Calculated properties

At the PBE level, Ni2IrPtSi4 (Pm, monoclinic) shows a ΔE_f of -0.6 eV per atom.
At the LDA level, AuO2 (Fm-3m) shows a ΔE_f of 0.2 eV per atom.
At the revPBE level, NbFe3Li2O8 (R-3m, rhombohedral) (remark: not the ground state; doubtful: it includes the strain energy of another functional's geometry) shows a ΔE_f of -1.7 eV per atom.
According to vdW-DF-cx, NiMnP2S6 (C2, monoclinic) has a ΔE_f of -0.4 eV per atom.
At the r2SCAN level, Nb2CaPbO6 (P4/mmm, tetragonal) (remark: doubtful: it includes the strain energy of another functional's geometry) shows a ΔE_f of -2.6 eV per atom.
At the LDA level, SnInAg5Sb (Pmm2, orthorhombic) shows a ΔE_f of 0.1 eV per atom.
According to r2SCAN, SiC3O8 (C2) has a ΔE_f of -1.4 eV per atom.
According to rSCAN, NiCo4Fe3 (Amm2, orthorhombic) (remark: doubtful: it includes the strain energy of another functional's geometry) has a ΔE_f of 0.0 eV per atom.
According to LAK, CoPd2NiGe4 (Pm) (remark: doubtful: it includes the strain energy of another functional's geometry) has a ΔE_f of 0.0 eV per atom.
According to LDA, Fe4N (P-43m, cubic) (remark: doubtful: it includes the strain energy of another functional's geometry) has a ΔE_f of 0.2 eV per atom. Measurements on it find a formation enthalpy of -0.023 eV/atom (cubic, 298 K).
According to PBEsol, Li3SbTe3S (R3m, rhombohedral) has a ΔE_f of -0.5 eV per atom.
According to PBEsol, FePdLaGe2 (F222, orthorhombic) has a ΔE_f of -0.7 eV per atom.
At the PBEsol level, PdCo4Mn5 (P4/m, tetragonal) shows a ΔE_f of 0.0 eV per atom.
According to PBEsol, CdMg4S5 (R3m) has a ΔE_f of -1.3 eV per atom.
According to MACE-MPA-0 (machine-learned potential), Zn4SiGe3N8 (P1, triclinic) has a ΔE_f of -0.3 eV per atom.
According to WC, Zn2CdMgS4 (Amm2, orthorhombic) (remark: doubtful: it includes the strain energy of another functional's geometry) has a ΔE_f of -0.9 eV per atom.
At the PBEsol level, Pb2LaNbO6 (Fm-3m) shows a ΔE_f of -2.1 eV per atom.
According to LDA, CdZnO2 (Pmn21) (remark: doubtful: it includes the strain energy of another functional's geometry) has a ΔE_f of -1.4 eV per atom.
At the r2SCAN level, AlGa3Au2P6 (Cm, monoclinic) (remark: doubtful: it includes the strain energy of another functional's geometry) shows a ΔE_f of -0.2 eV per atom.
According to PBEsol, AlGaIn3As5 (R3m, rhombohedral) has a ΔE_f of -0.2 eV per atom.
At the PBEsol level, Sb3AgSn (Cm) shows a ΔE_f of 0.1 eV per atom.
At the PET-OMat-S (machine-learned potential) level, Ni2CoFe (R-3m, rhombohedral) shows a ΔE_f of 0.0 eV per atom.
According to r2SCAN, WTaN2 (Cm, monoclinic) has a ΔE_f of -0.5 eV per atom.
According to PBEsol, Zn2MgO3 (P-3m1, trigonal) has a ΔE_f of -1.9 eV per atom.